Compound  Space group  Theory  Remark  Mixing energy relative to AlN and InN in the P63mc structure [meV atom⁻¹]
ordered Al₀.₇₅In₀.₂₅N  P3m1, trigonal  PBE+D3(BJ)  doubtful: the cell and its end members may not have kept one structure  104.0
ordered Al₀.₅In₀.₅N  P3m1, trigonal  PBE  doubtful: the cell and its end members may not have kept one structure  126.4